Simulation summary

With HSE06 + spin-orbit coupling, we obtain for holes in the valence band of zinc monoxide (ZnO) in P6₃mc a peak relaxation-time-normalized power factor at 300 K of 12 ×10¹⁰ W/(m K² s), a peak relaxation-time-normalized power factor at 600 K of 33 ×10¹⁰ W/(m K² s) and a peak relaxation-time-normalized power factor at 900 K of 53 ×10¹⁰ W/(m K² s).

Calculations on holes in TiCoBi in F-43m with HSE06 + spin-orbit coupling yield a peak relaxation-time-normalized power factor at 300 K of 12 ×10¹⁰ W/(m K² s), a peak relaxation-time-normalized power factor at 600 K of 40 ×10¹⁰ W/(m K² s) and a peak relaxation-time-normalized power factor at 900 K of 75 ×10¹⁰ W/(m K² s).

Calculations on negative charge carriers (e⁻) in LaGa₃(BO₃)₄ in R32 with HSE06 + spin-orbit coupling yield a peak relaxation-time-normalized power factor at 300 K of 9.5 ×10¹⁰ W/(m K² s), a peak relaxation-time-normalized power factor at 600 K of 24 ×10¹⁰ W/(m K² s) and a peak relaxation-time-normalized power factor at 900 K of 35 ×10¹⁰ W/(m K² s).

With r2SCAN + spin-orbit coupling, we obtain for holes in the valence band of BaSr₂O₃ in P-3m1 a peak relaxation-time-normalized power factor at 900 K of 76 ×10¹⁰ W/(m K² s).

With HSE06 + spin-orbit coupling, we obtain for negative charge carriers (e⁻) in calcium dioxide (CaO₂) in I4/mmm a peak relaxation-time-normalized power factor at 300 K of 15 ×10¹⁰ W/(m K² s), a peak relaxation-time-normalized power factor at 600 K of 55 ×10¹⁰ W/(m K² s) and a peak relaxation-time-normalized power factor at 900 K of 110 ×10¹⁰ W/(m K² s).

Calculations on holes in the valence band of SrCa₃Hf₄O₁₂ in Pm with HSE06 + spin-orbit coupling yield a peak relaxation-time-normalized power factor at 900 K of 28 ×10¹⁰ W/(m K² s).

With r2SCAN + spin-orbit coupling, we obtain for holes in the valence band of tristrontium tetraphosphate (Sr₃P₄O₁₃) in P-1 (remark: The holes are so heavy that they may hop rather than move in bands, which the calculation assumes) a peak relaxation-time-normalized power factor at 300 K of 5.7 ×10¹⁰ W/(m K² s), a peak relaxation-time-normalized power factor at 600 K of 5.0 ×10¹⁰ W/(m K² s) and a peak relaxation-time-normalized power factor at 900 K of 4.5 ×10¹⁰ W/(m K² s).

With r2SCAN + spin-orbit coupling, we obtain for negative charge carriers (e⁻) in As₂Te₂Se in R-3m (remark: The undoped crystal's own electrons and holes change the coefficient by 10 μV/K or more up to 10¹⁸ per cm³ at 600 K and up to 10¹⁹ at 900 K, and the second set's often at heavier doping and lower temperature too. Those values hang on the gap, and on giving electrons and holes the same relaxation time. r2SCAN usually makes a gap too narrow. HSE06 gives these bands a gap of 0.61 eV) a peak relaxation-time-normalized power factor at 900 K of 140 ×10¹⁰ W/(m K² s).

Calculations on holes in the valence band of TiSnF₆ in C2/c with r2SCAN + spin-orbit coupling yield a peak relaxation-time-normalized power factor at 600 K of 24 ×10¹⁰ W/(m K² s) and a peak relaxation-time-normalized power factor at 900 K of 26 ×10¹⁰ W/(m K² s).

With HSE06 + spin-orbit coupling, we obtain for negative charge carriers (e⁻) in Bi₆GeSe₁₀ in R-3m a peak relaxation-time-normalized power factor at 300 K of 1.5 ×10¹⁰ W/(m K² s) and a peak relaxation-time-normalized power factor at 600 K of 5.0 ×10¹⁰ W/(m K² s).

Calculations on holes in the valence band of CaBi₆O₄(PO₄)₄ in P-1 with r2SCAN + spin-orbit coupling (remark: The holes are so heavy that they may hop rather than move in bands, which the calculation assumes) yield a peak relaxation-time-normalized power factor at 600 K of 10 ×10¹⁰ W/(m K² s) and a peak relaxation-time-normalized power factor at 900 K of 11 ×10¹⁰ W/(m K² s).

Calculations on holes in the valence band of YInS₃ in P2₁/m with HSE06 + spin-orbit coupling yield a peak relaxation-time-normalized power factor at 900 K of 26 ×10¹⁰ W/(m K² s).